When SrV₂O₅ (space group Pmmn, No. 59) is calculated with DFT (PBEsol), the theoretical band gap is 0.43 eV.
We ran DFT-LDA on Mg₂AgAlS₄ (space group Aem2, No. 39) and found that its theoretical band gap is 1.62 eV.
When Mo₄MnGaSe₈ (space group F4̄3m, No. 216) is calculated with DFT-LDA, the theoretical band gap is 0.00 eV.
When C₄H₄Cl₂ (space group P1̄, No. 2) (at a pressure of 3 GPa) is calculated with TASK, the theoretical band gap is 2.84 eV.
We ran hybrid DFT (HSE06) on Sc₂CO (space group R3̄m, No. 166) and found that its theoretical band gap is 1.33 eV.
When CdHg₃STe₃ (space group Amm2, No. 38) (ε_biax = +2% in the (001) plane, all other strains zero) is calculated with PBE0, the theoretical band gap is 0.65 eV.
We ran TASK on CB₄Cl₆O (space group R3m, No. 160) (at a pressure of 2 GPa) and found that its theoretical band gap is 5.15 eV.
We ran HSE06+D3(BJ) on C₁₆H₁₀ZnN₄S₄ (space group C2, No. 5) (ε_biax = +2% in the (010) plane, all other strains zero) and found that its theoretical band gap is 3.64 eV.
When V₄ZnAlC₂ (space group P6̄m2, No. 187) is calculated with DFT (r2SCAN), the theoretical band gap is 0.00 eV.
When In₄Cd₃ (space group R3̄m, No. 166) is calculated with DFT-LDA (remark: doubtful: it relaxed to a cell whose proportions differ from the given one's by over 8%), the theoretical band gap is 0.00 eV.
When Rb₂HfClBr₅ (space group I4mm, No. 107) is calculated with MS2, the theoretical band gap is 3.54 eV.
We ran r2SCAN+SOC on Hf₂SnO (space group Fdd2, No. 43) (at a pressure of 6 GPa) and found that its theoretical band gap is 0.00 eV.
When Na2CO3 (space group P63/mmc) (-1.5% biaxial strain in the (0001) plane, other dimensions held) is calculated with BEEF-vdW, the theoretical band gap is 3.42 eV.
When Mg₂ZnAs₂ (space group Ibam, No. 72) (+1.5% [001] uniaxial strain) is calculated with BLYP, the theoretical band gap is 0.00 eV.
When AgZnVO₄ (space group I4̄, No. 82) is calculated with hybrid DFT (HSE06), the theoretical band gap is 3.97 eV.
When La₆AsP₄Bi (space group C2/m, No. 12) is calculated with hybrid DFT (HSE06), the theoretical band gap is 0.00 eV.